First-principles data

[r2SCAN] Cd2HgGd (010) surface (No. 63) (remark: on (010), next to Cd and Gd): r²SCAN barrier height Eb for dissociative chemisorption of gaseous H2 = 0.36 eV, dissociative chemisorption energy of H2 with fragments on neighbouring sites at the r²SCAN level = 0.06 eV, ETS for H2 dissociation in r2SCAN = 0.36 eV
[the study of a molecule's splitting in DFT (r²SCAN, on a path from the gas that only a learned potential relaxed)] NiMg3Pr (010) surface (No. 65) (remark: on (010)): r²SCAN barrier height Eb for dissociative chemisorption of gaseous H2 = 0 eV
[r2SCAN] AgPt2H2 (001) surface (No. 139) (remark: on (001), nearest to Pt): r²SCAN barrier height Eb for dissociative chemisorption of gaseous H2 = 0.153 eV, dissociative chemisorption energy of H2 with fragments on neighbouring sites at the r²SCAN level = -1.30 eV, ETS for H2 dissociation in r2SCAN = 0.15 eV
[r2SCAN] SrCaGe (Pnma), (100) surface (remark: on (100), next to Ca, Ge and Sr): r²SCAN barrier height Eb for dissociative chemisorption of gaseous H2 = 0.08 eV, ETS for H2 dissociation in r2SCAN = 0.08 eV, dissociative chemisorption energy of H2 with fragments on neighbouring sites at the r²SCAN level = -0.52 eV
[r2SCAN] Sn2Bi2S5 (0001) surface (No. 164) (remark: on (0001), nearest to Bi and S): r²SCAN barrier height Eb for dissociative chemisorption of gaseous H2 = 1.628 eV, dissociative chemisorption energy of H2 with fragments on neighbouring sites at the r²SCAN level = 1.31 eV, ETS for H2 dissociation in r2SCAN = 1.63 eV
[the study of a molecule's splitting in DFT (r²SCAN, on a path from the gas that only a learned potential relaxed)] CeCu2Si (Cmcm), (131) surface (remark: on (131)): r²SCAN barrier height Eb for dissociative chemisorption of gaseous H2 = 0 eV
[r2SCAN] Y6TlS4 (130) surface (No. 63) (remark: on (130), with the saddle 0.15 eV below the gas): r²SCAN barrier height Eb for dissociative chemisorption of gaseous H2 = 0 eV
[r2SCAN] YMgAl (P-62m), (10-10) surface (remark: on the YMgAl side of (10−10), with the saddle 0.28 eV below the gas): r²SCAN barrier height Eb for dissociative chemisorption of gaseous H2 = 0 eV
[r2SCAN] distrontium germanide (111) surface (No. 225) (remark: on (111), next to Ge and Sr): r²SCAN barrier height Eb for dissociative chemisorption of gaseous H2 = 0.286 eV, ETS for H2 dissociation in r2SCAN = 0.29 eV, dissociative chemisorption energy of H2 with fragments on neighbouring sites at the r²SCAN level = -0.19 eV
[r2SCAN] SnHgCu2Te2S2 (100) surface (No. 5) (remark: on (100), next to Cu and S): r²SCAN barrier height Eb for dissociative chemisorption of gaseous H2 = 1.455 eV, ETS for H2 dissociation in r2SCAN = 1.45 eV
[r2SCAN] A15 Ta3Au (Pm-3n), (111) surface (remark: on (111), with the saddle 0.28 eV below the gas): r²SCAN barrier height Eb for dissociative chemisorption of gaseous H2 = 0 eV
[r2SCAN] B2 InY (110) surface (No. 221) (remark: on (110), next to Y): r²SCAN barrier height Eb for dissociative chemisorption of gaseous H2 = 0.048 eV